Formula, Symmetry, System, Functional, Remark, Result
Sr2CdO3, "P-3m1, #164", -, optB88-vdW, -, atomic volume 15.9 Å^3/atom
Zn5Se3Te2, "C2/m, #12", -, GGA-PBEsol, -, atomic volume 20.2 Å^3/atom
BaAu2O4, "I41/a, #88", -, WC, -, calculated minimum direct band gap 1.572 eV
CaAg2SiSe4, "I222, #23", -, HISS, -, calculated bandgap 1.33 eV
CsSbCl6, "R-3, #148", (0001)-plane biaxial strain: +1.2%, HSE06+BSE, -, lowest direct exciton binding energy 2.123 eV; optical gap (lowest bright exciton) 1.930 eV
Ni2Sn, "Fd-3m, #227", -, LDA, without LO-TO splitting, highest phonon wavenumber at q = 0 (without LO–TO splitting) 349 cm-1
Ti6Ga2C, P4/mmm, +2% uniaxial strain along [001], LDA, -, density of electronic states g(E) within roughly 0.2 eV on either side of the Fermi level 1.042 states/eV per atom; elastic strain energy 2.473 meV atom⁻¹; uniaxial tensile stress (negative in compression) 2.825 GPa
SrPbSO6, "P312, #149", -, PET-OMat-S (machine-learned potential), -, incompressibility 88 GPa
LaInS2, "Amm2, #38", -, mBEEF, -, ΔEf -1.56 eV per atom
Mg3BN3, "P4/mmm, #123", -, PET-OMAD-S (machine-learned potential), -, incompressibility 121 GPa
Al2In2AsSb3, C2, -, HSE06, -, ΔEf -0.30 eV per atom
Ti2Pd2Ni2InAl, P-4m2, -, PET-OMat-S (machine-learned potential), -, incompressibility 147 GPa
SrAu2Al3, "P6/mmm, #191", -, r²SCAN, -, density of electronic states g(E) within roughly 0.2 eV on either side of the Fermi level 0.323 states/eV per atom
D03-ordered Fe3Al, -, (001)-plane biaxial strain: +2%, PBEsol+DMFT, -, highest long-lived on-site d-electron moment in the paramagnetic (PM) phase 2.246 μ_B; largest instantaneous d-shell magnetic moment 2.561 μ_B
rhombohedral NaNbO3, "R3c, #161", -, GGA-PBEsol, -, highest Γ-point phonon frequency of the simulation cell 903.2 cm-1
LaZrCo2Pb2, "P-3m1, #164", -, MACE-MPA-0 (machine-learned potential), -, atomic volume 22.6 Å^3/atom